Simulation summary

- ScZrCuZn in P4mm: PBEsol bulk modulus 104 GPa
- Hf$_2$V$_3$Co in R$\bar{3}$m: PBEsol bulk modulus 178 GPa
- Ba$_2$MgS$_2$BrCl in I4mm: PBEsol bulk modulus 40 GPa
- Sc$_6$N$_3$S$_2$O in C2/m: MACE-MPA-0 (machine-learned potential) bulk modulus 142 GPa
- ordered AsSbSe0.5S0.5Te2 in P2/m: rVV10 bulk modulus 36 GPa
- Hf$_4$Ti$_4$BiAsSb$_2$ in Amm2: PBEsol bulk modulus 131 GPa
- MgPt$_6$Ag in Fm$\bar{3}$m: HSE06 bulk modulus 212 GPa
- Sr$_3$Ag$_2$Cd$_2$P$_4$ in P$\bar{3}$m1: HSE06 bulk modulus 59 GPa
- Ag$_2$Te$_2$Se in C2/m: optB88-vdW bulk modulus 51 GPa
- BaYAgSTeSe in Cmc2$_1$: PET-OMAD-S (machine-learned potential) bulk modulus 47 GPa
- Sc2S3 in Immm: PBEsol bulk modulus 62 GPa
- V$_3$Ag$_2$ in I4/mmm: PET-OMat-S (machine-learned potential) bulk modulus 121 GPa
- In$_2$AlGa$_3$N$_6$ in P1: PBEsol bulk modulus 171 GPa
- BaCaN$_4$ in C2: HSE06 bulk modulus 51 GPa
- Mg$_3$Au$_2$In in P4/mmm: SG4 bulk modulus 70 GPa
- VPd$_2$Zn in Fmmm: r²SCAN bulk modulus 156 GPa